First-principles data

Compound	Space group	System	Functional	Remark	Result
CoMn3P4O16	Pm	-	PBE+U	-	volume 12.0 Å³/atom
NiCo2Fe3	Cmmm	(001) in-plane biaxial strain of +1%	EAM (force field)	doubtful: it relaxed to a cell whose proportions differ from the given one's by over 8%	energy relative to the unstrained cell 0.712 meV/atom; mean in-plane stress, positive in tension 1.027 GPa
Al5PAs4	I-4	-4.5% biaxial strain in the (001) plane, other dimensions held	GFN1-xTB (tight binding)	without LO-TO splitting	highest zone-center phonon 481 cm-1
Mo3ZrN4	P-3m1	-	SevenNet-0 (machine-learned potential)	-	bulk modulus 337 GPa